Computed values

ωB97X-D3(BJ) predicts that gaseous GeH2MeCl (name: chloro(methyl)germane) has a hydrogen–germanium–hydrogen angle of 111 °.